First-principles data

reaction HI* → H* + I* on Rh(111) precovered with 2.5 Me-amd per nm², 1.57 nm² cell, Me-amd: N,N'-dimethylacetamidinate by rev-vdW-DF2 (remark: this method missed its lab check on clean surfaces' barriers; the saddle is mainly another motion than the bond's breaking) -> activation barrier from the adsorbed reactant 0.02 eV, reverse activation barrier from the separately adsorbed products 2.07 eV
amorphous In-Ga-O with In:Ga = 2:1, Ga atom (neighbours O at 1.83, 1.86, 1.86, 2.02 and 2.34 Å; nearest metal In at 3.11 Å; 3.08 Å from the defect) at interstitial H (charge +1; as a hydroxyl; nearest metals Ga at 2.4 Å, In at 2.6 Å, Ga at 2.8 Å, Ga at 2.9 Å and In at 3.0 Å) by HSE06 ΔSCF on r2SCAN geometries (remark: not checked against measurements; a learned potential made the glass; without the cell's charged background, about 0.2 eV higher per unit of positive charge) -> core-level Ga 2p binding-energy shift (relative to its element's mean in the defect-free film) 0.22 eV